First-principles data

Compound & Method & Remark & Log10 of the backward rate constant in s⁻¹ (300 °C, per site at unit coverages) \\
\hline
reaction HfCp2(NH)Cl* → HfCp2(NH)* + Cl* on Hf/N-terminated HfN(100) & harmonic transition-state theory on r2SCAN+rVV10//rev-vdW-DF2 & the same calculation in rev-vdW-DF2 missed its lab check on barriers; an adsorbate's ring lies on the surface, and has nearly left its metal & 5.1 \\